DFT results

CeFeBr6 (space group P-31m) was studied in r2SCAN+U+rVV10 shifted to the HSE06 gap, where its long-wavelength limit of the optical refractive index n_∞ equals 2.10, its ε_inf equals 4.41, its index of refraction at 589 nm equals 2.52, its birefringence in the long-wavelength limit equals 0.231, its refractive-index anisotropy at 589 nm equals 0.781 and its photon energy hν at the 1 per micron onset of direct absorption equals 2.09 eV.